DFT results

1. D03 Fe3Al: DFT (PBE) net spin moment 1.5 Bohr magnetons per atom [experiment: saturation moment per atom 1.3 μB]
2. Co3 Cu3 Ni4 (space group P3m1), under biaxial strain of -3% in the (0001) plane: DFT (PBEsol) net spin moment 0.6 Bohr magnetons per atom
3. Co2 Ru1 Si1 (space group Fm-3m), fixed Co2MnSi cell: DFT (PBE) net spin moment 0.8 Bohr magnetons per atom
4. Co7 Hf1 V1 (space group Cmme): DFT (PBE) net spin moment 0.8 Bohr magnetons per atom
5. As2 Cr1 Li1 O7 (space group C2): PBE+U net spin moment 0.3 Bohr magnetons per atom
6. Co2 Ni1 Pt1 (space group I4/mmm): revPBE net spin moment 1.2 Bohr magnetons per atom
7. Cs4 O7 Rb2 V2 (space group P21/c): PBE+U net spin moment 0.0 Bohr magnetons per atom
8. Ba1 Fe2 Hf1 O6 (space group R3), under biaxial strain of -1.2% in the (0001) plane: DFT (PBEsol) net spin moment 0.0 Bohr magnetons per atom
9. perovskite-type Mn4C, under biaxial strain of -3% in the (111) plane: optB86b-vdW (remark: doubtful) net spin moment 0.0 Bohr magnetons per atom
10. O4 Ta1 Ti1 (space group Cmmm): WC net spin moment 0.1 Bohr magnetons per atom
11. Ba3SrCr4O12 (space group Pmmm): r2SCAN meta-GGA net spin moment 0.4 Bohr magnetons per atom
12. Ba2 Cl4 Cu1 I2 (space group I4/mmm): SCAN net spin moment 0.1 Bohr magnetons per atom